Simulation summary

formula	space group	system	functional	remark	result
the gas-phase reaction SbMe3 + H2O → SbMe2(OH) + CH4	-	-	ωB97M-V//PBE0-D3(BJ)	not checked against measurements; the barrier from the reactants' complex may be much higher	ΔH^‡ at 298 K for one step, referenced to isolated reactants 175.7 kJ/mol; one-step Gibbs activation energy at 298 K and 1 bar with respect to the free reactants 218 kJ/mol; one-step Gibbs activation energy at 500 K and 1 bar with respect to the free reactants 247 kJ/mol; one-step Gibbs activation energy at 700 K and 1 bar with respect to the free reactants 276 kJ/mol
gas-phase ion-pair dissociation e⁻ + BH$_3$(PH$_3$) → BH$_2$(PH$_3$)⁺ + H⁻ + e⁻	-	-	B2GP-PLYP-D3(BJ)//ωB97X-D3(BJ)	not checked against measurements	0 K thermochemical threshold energy 9.90 eV
surface-hydroxylated α-Al$_2$O$_3$(0001) with bridge-bonded OH at an areal density of 15.3 nm⁻²	-	band of the O-H stretch of weakly hydrogen-bonded OH bonded to two Al (mixed with the O-H stretch of hydrogen-bonded OH bonded to two Al; one mode per cell) at the reacting site before the step O-H* + O-MoF5* → (O)2MoF4* + HF (earlier: MoF6 binds at O-H and loses F as HF), supercell cross-section 1.4 nm²	rev-vdW-DF2	such values missed their lab check in r2SCAN+rVV10	harmonic frequency ω 3660 1/cm
the reaction CH2CCH2* → CH2C* + CH2* on Cu(111)	-	-	rev-vdW-DF2	not checked against measurements	reaction energy with each species adsorbed separately 1.07 eV
F_Se defect in a free-standing 1T-HfSe$_2$ monolayer	-	-	r²SCAN+rVV10	depends on the cell's size; a lower bound, as the guest's own compounds aren't counted; not checked against measurements	formation energy of the neutral defect under Hf-rich conditions, with μ_F referenced to F$_2$ gas -4.46 eV; formation energy of the neutral defect under Se-rich conditions, with μ_F referenced to F$_2$ gas -2.25 eV
amorphous In-Ga-Zn oxide (In:Ga:Zn = 2:1:2)	-	Zn atom (bonded to 4 O; 2.78 Å from the defect) at interstitial H (charge -1; as a hydroxyl; nearest metals Ga at 2.3 Å, In at 2.4 Å, Zn at 2.7 Å, In at 2.7 Å and Zn at 2.8 Å)	DFT-r2SCAN	such values missed their lab check; a learned potential made the glass; it may ionize in a larger cell; metals trap two of the electrons, and in HSE06 such forms are almost never as stable as charge +1	C_Q(⁶⁷Zn) -15.4 MHz; η$_Q$ 0.24
GaAs	F-43m	in tension along [111], other stresses relaxed	DFT-r2SCAN	-	ε$_{trans}$ along [1$\bar{1}$0] at ε$_{axial}$ = +1% -0.2 %; ε$_{trans}$ along [1$\bar{1}$0] at ε$_{axial}$ = +2.5% -0.4 %; ε$_{trans}$ along [1$\bar{1}$0] at ε$_{axial}$ = +5% -0.7 %; ε$_{trans}$ along [1$\bar{1}$0] at ε$_{axial}$ = +7.5% -1.0 %; ε$_{trans}$ along [1$\bar{1}$0] at ε$_{axial}$ = +10% -1.2 %; ε$_{trans}$ along [1$\bar{1}$0] at ε$_{axial}$ = +12.5% -1.3 %
gaseous ReOF2⁻	-	triplet, anion of: difluorooxorhenium	PBE0-D3(BJ)//ωB97X-D3(BJ)	a ground state's spin is unsure	singlet–triplet electronic energy gap (E$_S$ − E$_T$) 0.08 eV
aqueous-phase scission of the vanadium–oxygen bond in VO(OH)$_2$-OVO(OH)$_2$ (a molecular model for V$_2$O$_5$) by the HF$_2$⁻ ion	-	3 additional explicit water molecules, 1 M etchant, pathway in which the metal first binds the incoming group	ωB97M-V/SMD//B3LYP-D4	this method missed its lab check; the change with temperature is unreliable; the metal has fewer neighbors than in many solids, so may react far more easily than its film; the metal may hold too few waters; ωB97M-V's barriers on metals are below measured ones; forms with a further bridge, which can be much lower, were left out	activation free energy at 80 °C (largest rise from the reactants or any earlier minimum) 55.6 kJ/mol; log10 of the pseudo-first-order Eyring rate constant per bond in s⁻¹ at 80 °C and 1 mol/L etchant 4.6
pristine (100) surface of TiN	-	reaction MoO2Cl2 → MoO2Cl* + Cl* at a full inhibitor layer of ethanethiol (bound by EtSH → C2H5S* + ½ H2; 5.0 per nm²), less one molecule per cell,, in-plane cell area 1.78 nm², pressure of the gas 10 Pa	transition-state theory on r²SCAN+rVV10	not checked against measurements; from a constrained structure, not a true saddle; its electronic state is in doubt; other bonds change too; the inhibitors move aside, over an unknown barrier; with estimated vibrations	log10 of the backward rate constant (s⁻¹) at 400 °C 7.1
EtCOOH adsorbed on bare Si(100), with buckled dimers (p(2×2))	-	adsorbed without dissociation, 0.85/nm²	r²SCAN+rVV10	-	minimum C-Si distance between adsorbate C and surface Si 2.03 Å; minimum O-Si distance between adsorbate O and surface Si 1.70 Å; largest change in C-O bond length on adsorption 0.237 Å
amorphous In-Ga-Zn oxide (In:Ga:Zn = 3:2:1)	-	O atom (bonded to 3 In and 1 Ga; 3.59 Å from the defect) at interstitial H (charge -1; as a hydroxyl; nearest metals Ga at 2.4 Å, Zn at 2.6 Å, In at 2.7 Å, Ga at 2.8 Å and In at 2.9 Å)	DFT-r2SCAN	such values missed their lab check; a learned potential made the glass; it may ionize in a larger cell; metals trap two of the electrons, and in HSE06 such forms are almost never as stable as charge +1	¹⁷O C_Q -2.31 MHz; η$_Q$ 0.30
bare RuAl(110)	-	C atom (bonded to 2 H, C and Al, and to Ru of the surface; C-C 1.53 Å, C-Al 2.01 Å, C-surface Ru 2.52 Å) of intact adsorbed AlEt3, coverage 1.00 per nm²	RPBE ΔSCF on r²SCAN+rVV10 geometries	not checked against measurements	core-level C 1s binding-energy shift (relative to C bonded to 2 H, C and Al in gaseous AlEt3, after adding the adsorbate-free surface's work function) -1.29 eV
CF$_3$COOH adsorbed on the clean NiSi(010) surface, indexed in the Pnma setting with b shortest	-	coverage 0.89 per nm², reacted: split into OH (on Si) and C2OF3 (on Ni and Si), 1 C-O bond opened	r²SCAN+rVV10	not checked against measurements; the thin slab distorts; the surface is metastable, as it has a lower form; other products may be lower	energy of reactive adsorption from the gas phase, negative for exothermic adsorption -3.32 eV
bare W(110)	-	reaction Hf(NMe2)4 → Hf(NMe2)3* + NMe2* (Hf(NMe2)4 = tetrakis(dimethylamido)hafnium), 1.13 nm² cell, gas at 10 Pa	transition-state theory on r²SCAN+rVV10	this method missed its lab check on sticking probabilities; a higher saddle may lie on the way; the product can fall back, so it assumes a further step that takes 1 s; with estimated vibrations	log10(r$_{net}$ / s⁻¹) per site at 150 °C, competing reactions neglected 3.8; log10(r$_{net}$ / s⁻¹) per site at 250 °C, competing reactions neglected 3.3; log10(r$_{net}$ / s⁻¹) per site at 350 °C, competing reactions neglected 2.8; log10(r$_{net}$ / s⁻¹) per site at 450 °C, competing reactions neglected 2.5
CH$_2$N(ads) → HCN(ads) + H(ads) on Si-terminated RhSi(011) (MnP type, axes b < a < c)	-	-	harmonic transition-state theory on r²SCAN+rVV10//rev-vdW-DF2	the same calculation in rev-vdW-DF2 missed its lab check on barriers	log10 k$_{fwd}$ (s⁻¹) at 200 °C 3.7; log10 k$_{fwd}$ (s⁻¹) at 300 °C 5.1; log10 k$_{fwd}$ (s⁻¹) at 400 °C 6.1; log₁₀(k_−1/s⁻¹), reverse step, per site with θ = 1 for each reacting adsorbate, T = 300 °C 7.8